We ran WC on monoclinic Li2AgAsSeS3 (Cm) (remark: doubtful: it includes the strain energy of another functional's geometry) and found that its alloy formation enthalpy from the I-42m parent compounds Li2AgAsS4 and Li2AgAsSe4 is 0.534 meV atom⁻¹.